Simulation summary

BeZn<sub>2</sub>SeTe<sub>2</sub> in P6<sub>3</sub>mc / r²SCAN+D3(BJ)-ATM / hole effective mass (harmonic mean over directions): 0.314 m_0
ordered Sc<sub>0.25</sub>In<sub>0.375</sub>Ga<sub>0.375</sub>N in P3m1 / DFT-LDA / hole effective mass (harmonic mean over directions): 0.398 m_0
Ag2CdSnSeS3 in Pm / HSE / hole effective mass (harmonic mean over directions): 0.355 m_0
ordered Sc<sub>0.5</sub>Ga<sub>0.25</sub>Al<sub>0.25</sub>N in P3m1 / TASK / hole effective mass (harmonic mean over directions): 3.623 m_0
BaTiP<sub>2</sub>O<sub>8</sub> in P-3m1 / SOGGA11 (remark: doubtful) / hole effective mass (harmonic mean over directions): 2.658 m_0
ordered Mg<sub>0.25</sub>Zn<sub>0.75</sub>SiO<sub>3</sub> in C2 / r²SCAN / hole effective mass (harmonic mean over directions): 1.787 m_0 / ω<sub>max</sub>(Γ) of the simulation cell: 1124 cm^-1 / energy of mixing ΔE<sub>mix</sub> (reference states: ZnSiO<sub>3</sub> and MgSiO<sub>3</sub>, both in space group Ibam): -1.943 meV/atom
Na<sub>2</sub>LiAlI<sub>4</sub> in I4/mmm / WC / hole effective mass (harmonic mean over directions): 0.155 m_0 / G<sub>H</sub>: 9.51 GPa / Young's modulus E in the Hill approximation: 24.46 GPa / C<sub>11</sub>: 44.84 GPa / C<sub>12</sub>: 5.06 GPa
HgRh<sub>2</sub>O<sub>4</sub> in Fd-3m / GGA-PBEsol / hole effective mass (harmonic mean over directions): 2.954 m_0 / G<sub>H</sub>: 36.29 GPa / Young's modulus E in the Hill approximation: 101.9 GPa / C<sub>11</sub>: 212.8 GPa / C<sub>12</sub>: 157.1 GPa
LiKMoO<sub>4</sub> in I-4 / BEEF-vdW (remark: doubtful) / hole effective mass (harmonic mean over directions): 6.035 m_0
Cd<sub>2</sub>PbS<sub>2</sub>Te in I-4m2 / AK13 (remark: doubtful) / hole effective mass (harmonic mean over directions): 2.213 m_0
PbCdSnS<sub>3</sub> in P3m1 / r²SCAN / hole effective mass (harmonic mean over directions): 0.455 m_0
Ge<sub>2</sub>Bi<sub>2</sub>STe<sub>4</sub> in R3m / r²SCAN+rVV10 / hole effective mass (harmonic mean over directions): 0.800 m_0
MgPb2SSe2 in P3m1 / TPSS / hole effective mass (harmonic mean over directions): 0.227 m_0
ZnHfN<sub>2</sub> in I4<sub>1</sub>/amd / r²SCAN / hole effective mass (harmonic mean over directions): 0.572 m_0 / energy difference ΔE with respect to the P3m1 phase: 60.99 meV/atom
YGaCO in P63mc / MS-B86bl / hole effective mass (harmonic mean over directions): 0.450 m_0
Cs3RbN6Br2 in P4 / GGA-PBEsol (remark: doubtful) / hole effective mass (harmonic mean over directions): 2.996 m_0